Computed values

a-In–Ga–Zn–O with cation ratio In:Ga:Zn = 1:3:2, O atom (neighbours Ga at 1.82 Å (which has 4 O), Ga at 1.89 Å (5 O), Zn at 1.97 Å (5 O)), undefected host, quenched structure no. 6 | r²SCAN (remark: not checked against measurements; a learned potential made the glass) | ΔEB(O 1s, initial state) with respect to the pristine-film O average -0.05 eV
α-cristobalite SiO2(101) slab bearing 4.9 single silanols (≡Si-OH) per square nanometer of surface, loss peak (mostly the O-H stretch of hydrogen-bonded OH bonded to Si) in the infrared difference spectrum (after less before, reacting groups only, field normal to the surface, 20 cm-1 line width) of the step Hf-O-H* + Hf(NMe2)4 → Hf-O-Hf(NMe2)3* + HNMe2 (earlier: HfCl4 binds at O-H and loses Cl as HCl, then H2O replaces the grafted group's Cl with OH, releasing HCl (three times)), supercell cross-section 1.6 nm² | r²SCAN+rVV10 (remark: not checked against measurements; the product may have lower forms) | loss of infrared intensity per cell, expressed as that of a single line of equal height 250 km/mol
monoclinic HfO2 (P21/c), S on O's site, charge -1, at a 3-fold site of O, C1 symmetry, atom: the defect's S, with 3 Hf and 5 O as neighbours | PBEsol at r²SCAN's lattice | Einstein wavenumber ν̃_E in the stiffest direction with the remaining atoms held fixed 498 cm-1
the gas-phase dissociative ionization e⁻ + Mg(OH)(Me-amd) → Mg(OH) + Me-amd⁺ (rearranged) + 2 e⁻, Me-amd: N,N'-dimethylacetamidinato | r²SCAN-D4//ωB97X-D3(BJ) (remark: not checked against measurements) | 0 K thermochemical threshold energy 12.33 eV
wurtzite AlN, Ca-on-Al substitution next to a Hf-on-Al substitution, charge -1, spin 1/2, about C1 symmetry, nucleus: N with 4 Al at 1.87 to 1.90 Å, 3.59 Å from the atom with the most spin | HSE06 | local p-channel spin population (PAW-sphere projection) 0.017 electrons
GaN (P6_3mc, no. 186), knocked-on gallium atom, wurtzite-type, 192-atom supercell at 0 K, one trajectory, recoil atom 4-fold coordinated by N, launched with 29.7 eV along [0.91 -0.22 -0.69 -1], 48° from head-on with a bonding partner, N atom 4.5 Å along the launch line and 0.9 Å off it | r²SCAN molecular dynamics | distance between the recoiling atom and its original site 652.6 fs into the recoil 4.03 angstrom
amorphous In-Ga-Zn oxide (In:Ga:Zn = 3:2:1), In atom (with a share of the trapped electrons; neighbours O at 2.14, 2.15, 2.18, 2.24 and 2.39 Å; nearest metal In at 3.11 Å; 1.97 Å from the defect) at an O vacancy with one H 2.8 Å away (charge -1; as H on metal; the missing O was bonded to 4 In; the metals nearest to the vacant site are In at 1.7 Å, In at 2.0 Å, In at 2.2 Å, In at 2.4 Å and Ga at 3.4 Å) | LAK on r²SCAN geometries (remark: such values missed their lab check, which had only other elements; a learned potential made the glass; it may ionize in a larger cell; metals trap two of the electrons, and in HSE06 such forms are almost never as stable as charge +1; the sign means little, as η is near 1) | ¹¹⁵In NQCC (C_Q) -168 MHz | η (EFG) 0.92
diamond cubic Si (Fd-3m, no. 227), S at a substitutional site next to Se at a substitutional site, charge +1, spin 1/2, about C3v symmetry, nucleus: Si with 4 Si at 2.35 to 2.37 Å, 5.9 Å from the atom with the most spin, mean of 6 alike | HSE06 (remark: probably depends on the cell's size; sensitive to the k-mesh; the isotropic part lacks core polarization) | Si-29 contact hyperfine constant -11.4 MHz | anisotropic ²⁹Si hyperfine constant b (A∥ = a + 2b) -0.39 MHz
fluorinated anatase TiO2(101), with 5.2 terminal F and 5.2 bridging F per nm², C atom (bonded to 3 H and O) of intact adsorbed MeOH, coverage 0.86 per nm² | r²SCAN on r²SCAN+rVV10 geometries | ground-state partial charge on C from Bader analysis 0.42 e | final-state partial charge on C from Bader analysis, including the charge of the core hole -0.59 e | core-hole-induced increase in the adsorbate's Bader electron count (overestimates CT) 0.15
initially clean ZrN(100) with 7.2 nm⁻² N exchanged for O, removal of one surface atom as Zr(g), 0.84 nm^2 surface supercell | RPBE//r²SCAN+rVV10 (remark: not checked against measurements; an upper bound) | minimum removal energy over the sites sampled, any ligands coming from the surface 6.08 eV
chlorine loss from adsorbed SiH2Cl2 (SiH2Cl2* → SiH2Cl* + Cl*) on the Si-terminated C54-TiSi2(111) slab carrying 10.3 preadsorbed CH3/nm², cell cross-section 1.36 nm^2 | RPBE//rev-vdW-DF2 (remark: the layer has a lower arrangement that the search missed; the surface itself rearranges; the layer rearranges into a lower form than its reference; may include a further rebuilding of the surface; the barrier may be too low, as DFT didn't follow the whole path) | saddle-point energy with respect to the gaseous reactant 3.18 eV
2H-phase MoS2 (P63/mmc) with 6.25% substitution of Se for S (dopant density 2.3×10²¹ cm⁻³), periodically doped bulk layered solid, neutral dopants, cell held at the pristine r2SCAN+rVV10 size and shape, no spin-orbit interaction | HSE06 on r²SCAN+rVV10 geometries (remark: not checked against measurements) | zone-folding-corrected conduction-band group velocity relative to the undoped band's, at the Fermi level that one electron per dopant would give 1.05 | conduction-band unfolding weight at the nominal Fermi energy for one electron per impurity 98 % | Se character of the conduction band at the Fermi level corresponding to one electron per dopant 2.4 % | CB weight on replaced host atom (undoped, at EF for n = N_dopant) 1.8 %
NiGe (Pnma, no. 62), decohesion between adjacent (001) planes, structure type: MnP, cell edges: b < a < c, plane spacing at cut: 1.00 Å, termination: Ge (both sides) | r²SCAN | unrelaxed E_sep (opening δ = 1.4 Å) 2.477 J m-2 | unrelaxed E_sep (opening δ = 1.9 Å) 2.940 J m-2 | unrelaxed E_sep (opening δ = 2.6 Å) 3.198 J m-2 | unrelaxed E_sep (opening δ = 3.6 Å) 3.331 J m-2 | unrelaxed cleavage energy at full separation 3.382 J m-2
C (Fd-3m), As on C's site next to interstitial H, net spin 0 μB at charge +2 and 1 μB at charge +1 | DD-r²SCAN (remark: the pair isn't bound at some charges) | (+2/+1) charge transition level above the VBM 0.66 eV | (+2/+1) charge transition level below the CBM 4.92 eV
Mo2C (Pbcn), ζ-Fe2N-type structure, axes a < c < b, in tension along [010], other stresses relaxed | r²SCAN (remark: not checked against measurements; approximate; only a few wavevectors were tested) | true stress at the onset of the first instability (soft phonon mode) 31.7 GPa | critical engineering tensile strain εc for the first lattice instability 11.8 %
short-circuited Mo(110)/wurtzite Al0.67Sc0.33N(0001)/Mo(110) capacitor, 8 cation planes thick, ordered alloy with zigzag chains of the rarer cation, bcc Mo strained to fit the film, single domain, with 1/3 O added for each outermost cation at its top interface, polarized away from the top interface | RPBE on r²SCAN+rVV10 geometries (remark: not checked against measurements; an interface reacted) | Δ(E_CBM − EF) at the top interface relative to the stoichiometric termination 0.32 eV
interstitial H near the interface of nitrided SiO2 on Si0.75Ge0.25(110) strained to Si, host a-SiO2, depth from interface 1: 0.5 Å, bonded neighbors: 1 N at q = +1, 1 Si at q = -1 | HISS (remark: one site in one model; a metastable level in HSE06; the H stays a proton, with its electrons on the stack's own atoms; the same calculation in HSE06 missed its lab check) | 0/-1 trap level above the Si0.75Ge0.25 valence band edge 0.92 eV
Hf(NH2)F4* → Hf(NH2)F3* + F* on Hf/N-terminated HfN(100) | rev-vdW-DF2 | hafnium-fluorine distance in the activated complex (bond being broken) 3.30 angstrom | transition-state imaginary-mode wavenumber with immobile slab atoms, sign dropped 116 cm-1 | Q_ads^TS (Bader, net) -1.34 e | zero-point energy correction to the forward activation energy -0.01 eV
intermediate minimum along the reaction coordinate for Si–O scission by HF in the water-solvated SiO2 model cluster SiF3-OSiH3, no further explicit waters, etchant at 1 mol/L, associative path; at this point: adduct | ωB97M-V/SMD//B3LYP-D4 | Si–O(leaving group) Wiberg bond index 0.37 | q_IAO(central Si) 2.11 e | IAO partial charge of the leaving oxygen atom -0.81 e
amorphous Ga-Zn oxide (Ga:Zn = 1:5), Ga atom (with a share of the trapped electrons; neighbours O at 1.91, 1.98 and 1.99 Å; nearest metal Zn at 2.44 Å; 1.62 Å from the defect) at an O vacancy holding one H (charge -1; as H on metal; the missing O was bonded to 1 Ga and 3 Zn; nearest metals Ga at 1.6 Å, Zn at 1.8 Å, Zn at 2.1 Å, Zn at 2.7 Å and Ga at 3.2 Å) | r²SCAN (remark: such values missed their lab check; a learned potential made the glass; metals trap two of the electrons, and in HSE06 such forms are almost never as stable as charge +1) | gallium-71 quadrupolar coupling C_Q -27.7 MHz | η (EFG) 0.69
reaction Cu(acac)2(g) + 1/2 (CH3)2NNH2(g) → Cu(s) + 4/3 Hacac(g) + 2/3 CH3CCH(g) + 2/3 CH2CO(g) + 1/2 CH2NH(g) + 1/2 HCN(g) + 2/3 H2O(g), Hacac: acetylacetone (enol), acac: acetylacetonate | optB88-vdW//rev-vdW-DF2 (remark: this method missed its lab check, putting depositions too far uphill) | ΔEel for the reaction 2.18 eV | Gibbs free energy change at 200 °C for gaseous reactants and products each at 1 bar -0.35 eV | Gibbs free energy change at 300 °C for gaseous reactants and products each at 1 bar -0.82 eV | Gibbs free energy change at 400 °C for gaseous reactants and products each at 1 bar -1.29 eV
atomic H on the Rh(100) surface, the most weakly bound atom of an adsorbed layer of 10.4 H atoms/nm² (6 per cell), with the others left on the surface, most stable site | rev-vdW-DF2 | maximum displacement of a substrate atom due to all H atoms in the supercell 0.04 angstrom | E_strain of the host lattice (whole cell, due to all H atoms) 0.05 eV
hydroxylated α-Al2O3(0001) surface bearing 15.3 bridging OH per nm², reaction O-H* + TiCp(NMe2)3 → O-Ti(C5H5)(NMe2)2* + HNMe2 (first ligand exchange), slab area 1.37 nm² per cell | HSE06-D3(BJ)//r²SCAN+rVV10 (remark: r2SCAN+rVV10 missed its lab check on barriers; a lower path may exist; includes a rearrangement after desorption) | effective activation barrier E_eff (maximum height of any state above any preceding state, desorption included) 1.56 eV
wurtzite ZnO with S on 8.33% of the anion sites, stress-free, Zn48O44S4 cell | PBEsol (remark: the same calculation in r2SCAN+rVV10 missed its lab check) | ε∞ (E ⊥ c) 5.32 | extraordinary component of the high-frequency dielectric tensor, E ∥ c 5.48